* Rb<sub>3</sub>BrF (P3m1, #156): rev-vdW-DF2 formation enthalpy -1.8 eV/atom
* BaCl<sub>2</sub> (barium chloride) (P-62m, #189): r2SCAN optical dielectric constant 3.12
* Heusler TiMnCo2 (Fm-3m): r2SCAN maximum on-site magnetic moment 3.35 μB, saturation magnetisation μ_0M_s 1.17 T, magnitude of the spin polarization at the Fermi level 84 %, energy of the lowest non-ferromagnetic order relative to the ferromagnetic state 122 meV per magnetic atom
* LiSnBi (F-43m, #216): r2SCAN volume 26 Å³ per atom